DFT (r2SCAN) predicts that Cu2InGaTe4 [I-4] has a shear modulus of 25 GPa and a Young's modulus of 64 GPa.
hybrid DFT (HSE06) gives monoclinic BeC₂CaO₆ [C2] a calculated band gap of 7.24 eV.
DFT (r2SCAN) predicts that YZr2CuGa2 [Cmcm] has a density of 6.52 g/cm³, an energy above competing phases of 41 meV/atom and a states at Fermi level of 0.70 per eV per atom.
r2SCAN+rVV10 gives orthorhombic magnesium cadmium sulfide (MgCd₂S₃) [Cmc2₁] a calculated band gap of 2.39 eV.